Calculated properties

With DFT-PBE, we obtain for tetragonal tungsten germanide WGe2 [I4/mmm, tetragonal] (+1% biaxial strain in the (100) plane) a lowest optical phonon frequency at Γ (imaginary shown as negative) of 158.7 cm^-1.

With DFT-PBE, we obtain for orthorhombic ordered Ti0.5Hf0.5O2 [Pmma, orthorhombic] a lowest optical phonon frequency at Γ (imaginary shown as negative) of 12.60 cm^-1, an average high-frequency dielectric constant of 2.715 and a long-wavelength refractive index n_∞ averaged over polarisation directions of 1.648. When Ti0.5Hf0.5O2 (orthorhombic, Pbcn) is measured, the refractive index is 2.08 (film, at 550 nm, as deposited, XPS Hf:Ti 0.48:0.52).

With vdW-DF-C09, we obtain for tetragonal WO3 [P4/ncc, tetragonal] (at 4 GPa) a lowest optical phonon frequency at Γ (imaginary shown as negative) of -81.92 cm^-1.

Calculations on trigonal lithium calcium gallium arsenide LiCaGaAs2 [P3m1, trigonal] (-1.2% biaxial strain in the (0001) plane) with DFT-PBE yield a lowest optical phonon frequency at Γ (imaginary shown as negative) of 90.17 cm^-1.

With SevenNet-l3i5 (machine-learned potential), we obtain for orthorhombic cesium lutetium titanium oxide CsLuTi2O6 [Amm2, orthorhombic] a lowest optical phonon frequency at Γ (imaginary shown as negative) of -41.98 cm^-1.

With DFT (LDA), we obtain for chalcopyrite MgSiN2 (-3.6% biaxial strain in the (001) plane) a lowest optical phonon frequency at Γ (imaginary shown as negative) of 303.9 cm^-1.

Calculations on Ba2CdHgS4 [Pmn21] with MACE-MPA-0 (machine-learned potential) yield a lowest optical phonon frequency at Γ (imaginary shown as negative) of 20.78 cm^-1.

With DFT-PBE, we obtain for tetragonal Cd4YSbO4 [P4/mmm, tetragonal] (at 2.5 GPa) a lowest optical phonon frequency at Γ (imaginary shown as negative) of 32.21 cm^-1.

Calculations on wurtzite GaAs [P63mc] (at 0.5 GPa) with SevenNet-l3i5 (machine-learned potential) yield a lowest optical phonon frequency at Γ (imaginary shown as negative) of 62.74 cm^-1.

With DFT-PBEsol, we obtain for In2O3 [Pbca] (+2.25% shear strain between [100] and [001]) a lowest optical phonon frequency at Γ (imaginary shown as negative) of 58.74 cm^-1.

With DFT (LDA), we obtain for trigonal ordered CdCl1.5Br0.5 [P3m1, trigonal] a lowest optical phonon frequency at Γ (imaginary shown as negative) of 28.83 cm^-1.

With PET-OMat-S (machine-learned potential), we obtain for rhombohedral gallium aluminum arsenide Ga5AlAs6 [R3, rhombohedral] a lowest optical phonon frequency at Γ (imaginary shown as negative) of 56.17 cm^-1.